compound & symmetry & case & theory & remark & substitution energy [eV] \\
\hline
BeCl3Cs & C2/m & I dopant on a Cl site (3-fold site), 1 out of 18 & DFT (PBEsol) & - & 1.16 \\
Hg2Zn2S3Se & Cm & Bi substituting for Se, 1 in 4 & PET-OMat-S (machine-learned potential) & - & 2.32 \\
Ag4AlMg3 & I4/mmm & Cd dopant on a Mg site (14-fold site), 1 out of 15 & DFT (LDA) & doubtful: it includes the strain energy of another functional's geometry & 0.35 \\
NiPt3Si4Zr2 & P-4m2 & Zn dopant on a Ni site, 1 out of 4 & DFT (r2SCAN) & - & 0.92 \\